Q: What does r2SCAN give for Zn₆Au₅Ni (Immm)?
A: The bandgap calculated with spin–orbit coupling (SOC) is 0.00 eV.

Q: What does r²SCAN + spin-orbit coupling give for Cs2RbCaF5 (Immm)?
A: The SOC-corrected r2SCAN band gap is 6.26 eV.